DFT results

formula & space group & case & measured & functional & remark & result \\
\hline
orthorhombic lanthanum titanium trioxide & - & - & ordered moment = 0.46 μB (orthorhombic, for Ti); LaTiO3 (phase not stated): saturation moment per atom = 0.0014 μB (polycrystal, 4.2 K, weak ferromagnet, approximate value) & HSE06 & - & largest atomic moment 0.64 μB; magnetisation 0.00 T; lead of parallel spins over the best other order -10 meV per magnetic atom \\
LaYMo2N6 & Pbcn, #60 & - & - & r²SCAN & - & net moment 0.00 μB/atom \\
Ta3VNi8Ga4 & Pm-3m, #221 & - & - & r²SCAN & - & shear modulus 52 GPa; Young's modulus 144 GPa \\
CrFeAl10 & P312, #149 & - & - & r²SCAN & - & bulk modulus 90 GPa \\
MgAl2SnO6 & Pna21, #33 & - & - & r²SCAN & - & volume 10.5 Å³/atom \\
CuZn2O3 & Cc, #9 & - & - & r²SCAN & - & calculated band gap 0.00 eV \\
Nb6Mn6ZnGaSi4 & P3, #143 & (11-21) face & - & r²SCAN & - & surface energy 2.37 J/m2 \\
Li5Mn7O16 & R3 & - & - & r2SCAN+U & - & largest atomic moment 3.94 μB; magnetisation 0.73 T; lead of parallel spins over the best other order -2 meV per magnetic atom \\
Cr2WSe5 & P-3 & - & - & r2SCAN+rVV10 & the magnetic order is undecided & net moment 0.75 μB/atom \\
Ge2Te & P-3m1, #164 & - & - & r2SCAN+rVV10 & - & density 5.74 g/cm³; energy above competing phases 89 meV/atom; cohesive energy 3.50 eV/atom; states at Fermi level 0.10 per eV per atom \\
Cs5GeO3(NH)(NH2) & C2/m & - & - & r²SCAN & - & volume 21.6 Å³/atom \\
ScCoNi4 & F-43m, #216 & - & - & r²SCAN & - & energy of formation -0.21 eV/atom \\